Simulation summary

Ca₂CuIO₂ (R-3m); r²SCAN; electron DOS effective mass 2.6 m₀; conduction band effective density of states N_c at room temperature 1.1e+20 cm⁻³; energy distance from the lowest conduction band to the next 1.50 eV; m_h 2.1 m₀; hole DOS mass m_dh 2.8 m₀; 300 K effective density of valence-band states N_V 1.1e+20 cm⁻³
B₂O₄Zn (C2/c); r²SCAN; electron DOS effective mass 0.61 m₀; conduction band effective density of states N_c at room temperature 1.2e+19 cm⁻³; energy distance from the lowest conduction band to the next 1.28 eV; m_h 2.0 m₀; hole DOS mass m_dh 5.7 m₀; 300 K effective density of valence-band states N_V 3.4e+20 cm⁻³
Cl₇KSb₂ (P-1); r²SCAN+rVV10; electron DOS effective mass 2.0 m₀; conduction band effective density of states N_c at room temperature 7.1e+19 cm⁻³; energy distance from the lowest conduction band to the next 0.18 eV; m_h 5.1 m₀; hole DOS mass m_dh 5.4 m₀; 300 K effective density of valence-band states N_V 3.2e+20 cm⁻³
CFKMnO₃ (P-6c2); r²SCAN+U; electron DOS effective mass 0.59 m₀; conduction band effective density of states N_c at room temperature 1.1e+19 cm⁻³; energy distance to the next-lowest conduction band with the same spin orientation 0.85 eV; m_h 7.8 m₀; hole DOS mass m_dh 12 m₀; 300 K effective density of valence-band states N_V 1e+21 cm⁻³
LaLuS₃ (Cmcm); r²SCAN; electron DOS effective mass 0.56 m₀; conduction band effective density of states N_c at room temperature 1.1e+19 cm⁻³; energy distance from the lowest conduction band to the next 0.73 eV; m_h 0.65 m₀; hole DOS mass m_dh 0.76 m₀; 300 K effective density of valence-band states N_V 1.6e+19 cm⁻³
I₄OTe₉Ti₄ (C2/c); r²SCAN+rVV10; electron DOS effective mass 2.8 m₀; conduction band effective density of states N_c at room temperature 1.2e+20 cm⁻³; energy distance from the lowest conduction band to the next 0.07 eV; m_h 3.7 m₀; hole DOS mass m_dh 5.2 m₀; 300 K effective density of valence-band states N_V 3e+20 cm⁻³
KZn2PuCl8 (R-3); r²SCAN+rVV10; electron DOS effective mass 17 m₀; conduction band effective density of states N_c at room temperature 1.8e+21 cm⁻³; energy distance to the next-lowest conduction band with the same spin orientation 0.00 eV; energy distance to the bottom of the conduction band of opposite spin 1.64 eV; hole DOS mass m_dh 18 m₀; 300 K effective density of valence-band states N_V 1.9e+21 cm⁻³
Tl2AgBrCl3 (Amm2); r²SCAN+rVV10; electron DOS effective mass 8.3 m₀; conduction band effective density of states N_c at room temperature 6e+20 cm⁻³; energy distance to the next-lowest conduction band with the same spin orientation 2.80 eV; m_h 0.53 m₀; hole DOS mass m_dh 0.51 m₀; 300 K effective density of valence-band states N_V 9.2e+18 cm⁻³